Computed values

pre-reaction complex of the gas-phase protolysis Al(NH2)Cl2 + NH3 → Al(NH2)2Cl + HCl, calculated as a singlet by ωB97X-D3(BJ) -> Al-Cl distance (bond that the reaction breaks) 2.13 Å, Al-Cl Mayer bond order (bond that the reaction breaks) 1.11, H-N distance (bond that the reaction breaks) 1.02 Å, H-N Mayer bond order (bond that the reaction breaks) 0.96, Al-N distance (bond that the reaction forms) 2.01 Å, Al-N Mayer bond order (bond that the reaction forms) 0.58
post-reactive complex for NiCl2 + Al(C2H5)3 → Ni(C2H5)Cl + Al(C2H5)2Cl (ligand exchange, gas phase), triplet spin state by ωB97X-D3(BJ) -> Al-Cl distance (bond that the reaction forms) 2.29 Å, Al-Cl Mayer bond order (bond that the reaction forms) 0.61
the reactant complex of the gas-phase ligand exchange TiH2Cl2 + AlH3 → TiH3Cl + AlH2Cl, singlet by ωB97X-D3(BJ) -> Al-Cl distance (bond that the reaction forms) 4.14 Å, Al-Cl Mayer bond order (bond that the reaction forms) 0.00
reactant complex of the gas-phase ligand exchange MoCl5 + Al(N(CH3)2)3 → Mo(N(CH3)2)Cl4 + Al(N(CH3)2)2Cl, spin-1/2 state by ωB97X-D3(BJ) -> Al-Cl distance (bond that the reaction forms) 2.69 Å, Al-Cl Mayer bond order (bond that the reaction forms) 0.24
gas-phase ligand-exchange TS for GeCl(CH3)3 + Al(CH3)3 → Ge(CH3)4 + Al(CH3)2Cl, along the singlet reaction coordinate by ωB97X-D3(BJ) -> Al-Cl distance (forming bond) 2.27 Å, Al-Cl Mayer bond order (forming bond) 0.66
reactant complex of the gas-phase ligand exchange Ni(tmeda)Cl2 + Al(CH3)3 → Ni(tmeda)(CH3)Cl + Al(CH3)2Cl, triplet; tmeda: tetramethylethylenediamine by ωB97X-V -> Al-Cl distance (bond that the reaction forms) 2.45 Å, Al-Cl Mayer bond order (bond that the reaction forms) 0.40
post-reactive complex for RuCl4 + AlH(CH3)2 → RuHCl3 + Al(CH3)2Cl (ligand exchange, gas phase), calculated as a singlet by ωB97X-D3(BJ) (remark: spin-contaminated) -> Al-Cl distance (bond that the reaction forms) 2.29 Å, Al-Cl Mayer bond order (bond that the reaction forms) 0.60
transition state of the gas-phase ligand exchange Ti(CH3)CpCl2 + Al(CH3)3 → Ti(CH3)2CpCl + Al(CH3)2Cl, singlet PES, step 2/2 by ωB97X-D3(BJ) -> Al-Cl distance (bond that the reaction forms) 2.15 Å, Al-Cl Mayer bond order (bond that the reaction forms) 1.00